First-principles data

- monoclinic HfO2 (P21/c), F on O's site next to a vacancy of O, on the O site with 4 Hf neighbours at a mean 2.20 Å and the O site with 3 Hf neighbours at a mean 2.08 Å, net spin 1 μB at charge 0 and 0 μB at charge -1: DD-r2SCAN (remark: the host also self-traps holes; such values missed their lab check) emission width at 0 K (hole capture at charge -1) 0.46 eV
- 4H-silicon carbide, O incorporated on the C sublattice (O$_\text{C}$), on the quasi-cubic site of C, net spin 1 μB at charge +1 and 0 μB at charge 0, in a metastable form at charge +1: HISS (remark: such values missed their lab check) emission width at 0 K (hole capture at charge 0) 0.54 eV
- beta-Si3N4 (P63/m), N on Si's site, net spin 1 μB at charge 0 and 0 μB at charge -1, in a metastable form at charge -1: DD-r2SCAN (remark: such values missed their lab check) emission width at 0 K (electron capture at charge 0) 0.53 eV, emission width at 0 K (hole capture at charge -1) 0.55 eV